r2SCAN+rVV10 predicts that AgCu₂I₃ in Cmme, orthorhombic has a formation energy of -0.19 eV/atom.
r2SCAN+rVV10 gives TlSiI₃ in Pna2₁, orthorhombic a formation energy of -0.33 eV/atom.
r²SCAN gives HfCo₄Sn in F4̄3m, cubic a formation energy of -0.15 eV/atom.
r²SCAN gives Be₄Cl₃F₅ in P1, triclinic a formation energy of -2.78 eV/atom.